{"compound": "bare (111)-oriented iridium surface", "system": "Cl atom (in Cl2Si; bonded to Si) of reacted SiHCl3 (split into Cl2Si (on Ir), H (on Ir) and Cl (on Ir)), surface coverage 0.98 nm⁻²", "method": "RPBE ΔSCF on r²SCAN+rVV10 geometries", "remark": "its lab check passed, but had no case like this; other products may be lower", "core-level Cl 2p3/2 binding energy (from the Fermi level, calibrated to one measured line) [eV]": 199.11}
{"compound": "bare Si(100), with buckled dimers (p(2×2))", "system": "Cl atom (in Cl2MoO; bonded to Mo; Cl-Mo 2.23 Å) of reacted MoOCl4 (split into Cl2MoO (on Si) and 2 × Cl (on Si)), coverage 0.85 per nm²", "method": "PBEsol ΔSCF on r²SCAN+rVV10 geometries", "remark": "its lab check passed, but had no case like this; other products may be lower; less sure, as electrons probably drifted into a level that the hole pulls down", "core-level Cl 2p3/2 binding energy (from the vacuum level of the adsorbate-free surface, calibrated to one measured line) [eV]": 203.97}
{"compound": "bare hexagonal La2O3(0001)", "system": "Cl atom (in ClMoO2; bonded to Mo) of the adsorbed product of the step MoO2Cl2 → MoO2Cl* + Cl*, coverage 0.83 per nm²", "method": "HSE06 ΔSCF on r²SCAN+rVV10 geometries", "remark": "its lab check passed, but had no case like this; the product may have lower forms; a little less sure, as it converged slowly", "core-level Cl 2p3/2 binding energy (from the vacuum level of the adsorbate-free surface, calibrated to one measured line) [eV]": 202.74}
{"compound": "bare TiSi2 (001) substrate (C54 phase)", "system": "Cl atom (bonded to Si, and to Ti of the surface; one of 2 alike) of intact adsorbed SiHCl3, surface coverage 0.64 nm⁻²", "method": "r²SCAN ΔSCF on r²SCAN+rVV10 geometries", "remark": "its lab check passed, but had no case like this; the thin slab distorts; the surface is metastable, as it has a lower form; at best metastable, as a reacted form is lower", "core-level Cl 2p3/2 binding energy (from the Fermi level, calibrated to one measured line) [eV]": 201.13}
{"compound": "bare α-Al2O3(0001)", "system": "Cl atom (bonded to Al of the surface) of reacted NbCl5 (split into Cl4Nb (on Al and O) and Cl (on Al)), coverage 0.73 per nm²", "method": "PBEsol ΔSCF on r²SCAN+rVV10 geometries", "remark": "its lab check passed, but had no case like this; other products may be lower", "core-level Cl 2p3/2 binding energy (from the vacuum level of the adsorbate-free surface, calibrated to one measured line) [eV]": 203.05}
{"compound": "amorphous InGaZnO4 with 6.9 OH groups/nm²", "system": "Cl atom (bonded to Ga) of intact adsorbed GaCl3, surface coverage 0.86 nm⁻²", "method": "PBEsol ΔSCF on r²SCAN+rVV10 geometries", "remark": "its lab check passed, but had no case like this; one small patch, and a learned potential made the glass; the surface is metastable, as it has a lower form; at best metastable, as a reacted form is lower", "core-level Cl 2p3/2 binding energy (from the vacuum level of the adsorbate-free surface, calibrated to one measured line) [eV]": 204.10}
{"compound": "amorphous SiO2 with 4.1 OH groups/nm²", "system": "Cl atom (in AlCl2; bonded to Al; accepting 2 H bonds from O) of the adsorbed product of the step O-H* + AlCl3 → O-AlCl2* + HCl, surface coverage 0.69 nm⁻²", "method": "HSE06 ΔSCF on r²SCAN+rVV10 geometries", "remark": "its lab check passed, but had no case like this; one small patch, and a learned potential made the glass; the surface is metastable, as it has a lower form; the product may have lower forms", "core-level Cl 2p3/2 binding energy (from the vacuum level of the adsorbate-free surface, calibrated to one measured line) [eV]": 205.45}
{"compound": "Cu(100), with half a layer of Cl in fourfold hollows (c(2×2))", "system": "surface Cl atom (bonded to 4 Cu; level with the surface's top heavy atom; one of 8 alike)", "method": "r²SCAN ΔSCF on r²SCAN+rVV10 geometries", "core-level Cl 2p3/2 binding energy (from the Fermi level, calibrated to one measured line) [eV]": 198.42}
{"compound": "Mo(110) with half a monolayer of O adsorbed at three-fold hollows in a (2×1) pattern", "system": "Cl atom (bonded to 3 Mo of the surface) of reacted MoOCl4 (split into Cl3MoO (on Mo and O) and Cl (on Mo)), surface coverage 0.89 nm⁻²", "method": "RPBE ΔSCF on r²SCAN+rVV10 geometries", "remark": "its lab check passed, but had no case like this; other products may be lower", "core-level Cl 2p3/2 binding energy (from the Fermi level, calibrated to one measured line) [eV]": 198.94}
{"compound": "bare NiSi(010), in the setting Pnma, whose b is the shortest axis", "system": "Cl atom (bonded to Si of the surface) of reacted BCl3 (split into BCl2 (on Ni and Si) and Cl (on Si)), coverage 0.89 per nm²", "method": "RPBE ΔSCF on r²SCAN+rVV10 geometries", "remark": "its lab check passed, but had no case like this; the thin slab distorts; the surface is metastable, as it has a lower form; other products may be lower", "core-level Cl 2p3/2 binding energy (from the Fermi level, calibrated to one measured line) [eV]": 198.47}
{"compound": "bare Ru(0001)", "system": "Cl atom (bonded to 3 Ru of the surface) of the adsorbed product of the step WCl5 → WCl4* + Cl*, coverage 0.99 per nm²", "method": "RPBE ΔSCF on r²SCAN+rVV10 geometries", "remark": "its lab check passed, but had no case like this; the product may have lower forms", "core-level Cl 2p3/2 binding energy (from the Fermi level, calibrated to one measured line) [eV]": 198.91}
{"compound": "bare Rh(111)", "system": "Cl atom (in Cl4Mo; bonded to Mo, and to Rh of the surface; one of 2 alike) of the adsorbed product of the step MoCl5 → MoCl4* + Cl*, coverage 1.01 per nm²", "method": "RPBE ΔSCF on r²SCAN+rVV10 geometries", "remark": "its lab check passed, but had no case like this; the product may have lower forms", "core-level Cl 2p3/2 binding energy (from the Fermi level, calibrated to one measured line) [eV]": 198.45}
{"compound": "zinc-blende ZnS(110), with one H2S for each top Zn, a third of them split into SH and H", "system": "Cl atom (in ClMoO2; bonded to Mo) of the adsorbed product of the step S-H* + MoO2Cl2 → S-MoO2Cl* + HCl, coverage 0.82 per nm²", "method": "PBEsol ΔSCF on r²SCAN+rVV10 geometries", "remark": "its lab check passed, but had no case like this; the surface is metastable, as it has a lower form; the product may have lower forms", "core-level Cl 2p3/2 binding energy (from the vacuum level of the adsorbate-free surface, calibrated to one measured line) [eV]": 204.15}
{"compound": "AlN(0001) with 3/4 ML of F (1 ML = one per top-layer Al atom)", "system": "Cl atom (bonded to Al of the surface) of reacted SiCl4 (split into Cl3Si (on F) and Cl (on Al)), surface coverage 1.00 nm⁻²", "method": "PBEsol ΔSCF on r²SCAN+rVV10 geometries", "remark": "its lab check passed, but had no case like this; the slab has an unscreened polarization field; the slab's own field lowers the top's lines by roughly 0.55 eV against the substrate's; other products may be lower", "core-level Cl 2p3/2 binding energy (from the vacuum level of the adsorbate-free surface, calibrated to one measured line) [eV]": 205.62}
{"compound": "HfO2(-111) (monoclinic, hydroxylated, 2.3 terminal OH nm⁻² + 2.3 bridging OH nm⁻²)", "system": "Cl atom (bonded to Zr, and to Hf of the surface; one of 2 alike) of intact adsorbed ZrCl4, surface coverage 0.76 nm⁻²", "method": "r²SCAN ΔSCF on r²SCAN+rVV10 geometries", "remark": "its lab check passed, but had no case like this; at best metastable, as a reacted form is lower; a bond of the surface opens", "core-level Cl 2p3/2 binding energy (from the vacuum level of the adsorbate-free surface, calibrated to one measured line) [eV]": 203.69}
{"compound": "a-Si3N4 with 4.3 NH2/nm² and 4.3 NH/nm²", "system": "Cl atom (bonded to Al; accepting 2 H bonds from N) of intact adsorbed AlMe2Cl, surface coverage 0.86 nm⁻²", "method": "HSE06 ΔSCF on r²SCAN+rVV10 geometries", "remark": "its lab check passed, but had no case like this; one small patch, and a learned potential made the glass; the surface is metastable, as it has a lower form", "core-level Cl 2p3/2 binding energy (from the vacuum level of the adsorbate-free surface, calibrated to one measured line) [eV]": 202.70}
{"compound": "bare, unpassivated (100) TiN", "system": "Cl atom (bonded to Si, and to Ti of the surface; Cl-Si 2.47 Å, Cl-surface Ti 2.43 Å; one of 3 alike) of intact adsorbed Si2Cl6, surface coverage 0.86 nm⁻²", "method": "PBEsol ΔSCF on r²SCAN+rVV10 geometries", "remark": "its lab check passed, but had no case like this; partly dissociated, with a bond stretched by over 18%", "core-level Cl 2p3/2 binding energy (from the Fermi level, calibrated to one measured line) [eV]": 198.48}
{"compound": "ZnO(0001) (wurtzite, hydroxylated, 5.6 bridging OH/nm²)", "system": "Cl atom (in Cl3Hf; bonded to Hf, and to Zn of the surface; one of 2 alike) of the adsorbed product of the step O-H* + HfCl4 → O-HfCl3* + HCl, surface coverage 0.92 nm⁻²", "method": "HSE06 ΔSCF on r²SCAN+rVV10 geometries", "remark": "its lab check passed, but had no case like this; the slab has an unscreened polarization field; the slab's own field lowers the top's lines by roughly 0.2 eV against the substrate's; the product may have lower forms", "core-level Cl 2p3/2 binding energy (from the vacuum level of the adsorbate-free surface, calibrated to one measured line) [eV]": 201.95}
{"compound": "bare (110)-oriented tungsten surface", "system": "Cl atom (bonded to 3 W of the surface; one of 2 alike) of reacted SiH2Cl2 (split into SiH2 (on W) and 2 × Cl (on W)), surface coverage 0.88 nm⁻²", "method": "RPBE ΔSCF on r²SCAN+rVV10 geometries", "remark": "its lab check passed, but had no case like this; other products may be lower", "core-level Cl 2p3/2 binding energy (from the Fermi level, calibrated to one measured line) [eV]": 199.70}